Calculated properties

Co2NbTa (010) surface (P21/m), 7.8 Å film | LDA (remark: doubtful: it includes the strain energy of another functional's geometry) | E_surf: 2.9 J m-2
HgAgSI (010) surface (P212121), 11.3 Å film | LDA (remark: doubtful: it includes the strain energy of another functional's geometry) | E_surf: 0.2 J m-2
B4PAs2Sb (Cm), (010) surface, 8.5 Å film | PBEsol+D3(BJ) (remark: doubtful: it includes the strain energy of another functional's geometry) | E_surf: 1.9 J m-2
MnFe3Co (Imm2), (010) surface, 5.2 Å film | HSEsol (remark: doubtful: it includes the strain energy of another functional's geometry) | E_surf: 1.2 J m-2
Mn2AlO6 (P-31m), (10-10) surface, 8.1 Å film | HSE06 (remark: doubtful: it includes the strain energy of another functional's geometry) | E_surf: 1.7 J m-2
Cd2SrK2O4 (010) surface (C2/m), 5.6 Å film | LDA (remark: doubtful: it includes the strain energy of another functional's geometry) | E_surf: 0.7 J m-2
PrAl2Si2 (P-3m1), (10-11) surface, 6.4 Å film | PET-OMat-S (machine-learned potential) | E_surf: 0.8 J m-2
BiSr2I (11-20) surface (R-3m), 4.9 Å film | PBEsol | E_surf: 0.5 J m-2
Zn2IrMg2 (001) surface (C2/c), 9.9 Å film | HSE06 (remark: doubtful: it includes the strain energy of another functional's geometry) | E_surf: 1.2 J m-2
RhKSe2 (10-10) surface (P-3m1), 6.6 Å film | HSE06 | E_surf: 0.6 J m-2
Pt4RhV5 (110) surface (P4/mmm), 3.8 Å film | PET-OMat-S (machine-learned potential) | E_surf: 2.5 J m-2
HgGeSe (P3m1), (11-20) surface, 9.8 Å film | WC (remark: doubtful: it includes the strain energy of another functional's geometry) | E_surf: 0.2 J m-2
Rh2Ta (100) surface (Cmmm), 3.9 Å film | r2SCAN | E_surf: 2.7 J m-2
GaZn3Ba (100) surface (I4mm), 6.7 Å film | r²SCAN+D3(BJ)-ATM+SOC | E_surf: 0.9 J m-2
FeSc6Se2 (10-10) surface (P-62m), 6.3 Å film | HISS (remark: doubtful: it includes the strain energy of another functional's geometry) | E_surf: 0.6 J m-2
RuMg2H6 (111) surface (Fm-3m), 15.2 Å film | PBEsol | E_surf: 0.6 J m-2